CoAg2Cu [Cm], neutral Co-on-Ag antisite (next to 7 Ag, 3 Co and 2 Cu), 24-atom cell
functional: DFT (PBEsol)
average outward breathing displacement of the defect's nearest neighbours: -0.073 Å
displacement d_max of the most displaced host atom: 0.181 Å

Al3GaO6 [Cm], neutral O vacancy (site 5 of 6), 40-atom cell
functional: r2SCAN meta-GGA
average outward breathing displacement of the defect's nearest neighbours: -0.046 Å
displacement d_max of the most displaced host atom: 0.195 Å

YScInN3 [P3m1], neutral Sc antisite on the In site (Sc_In), 24-atom cell
functional: DFT (PBEsol)
average outward breathing displacement of the defect's nearest neighbours: -0.047 Å
displacement d_max of the most displaced host atom: 0.058 Å

ordered Ge0.5Si0.5O2 [P2_1/c], neutral Si antisite on the Ge site (Si_Ge), 36-atom cell
functional: DFT (PBEsol)
average outward breathing displacement of the defect's nearest neighbours: -0.071 Å
displacement d_max of the most displaced host atom: 0.084 Å

In3GaAs4 [P1], neutral As-on-In antisite (site 1 of 3), 32-atom cell
functional: DFT (PBEsol)
average outward breathing displacement of the defect's nearest neighbours: -0.029 Å
displacement d_max of the most displaced host atom: 0.066 Å

NbMoCN [P3m1], neutral C vacancy, 36-atom cell
functional: DFT (PBEsol)
average outward breathing displacement of the defect's nearest neighbours: 0.015 Å
displacement d_max of the most displaced host atom: 0.093 Å

beta-Si3N4, neutral N monovacancy (V_N) (site 1 of 2), 28-atom cell
functional: DFT (PBE)
average outward breathing displacement of the defect's nearest neighbours: -0.068 Å
displacement d_max of the most displaced host atom: 0.096 Å

NiSbSe [P213], neutral Se-on-Ni antisite, 24-atom cell
functional: DFT (PBEsol)
average outward breathing displacement of the defect's nearest neighbours: 0.237 Å
displacement d_max of the most displaced host atom: 0.243 Å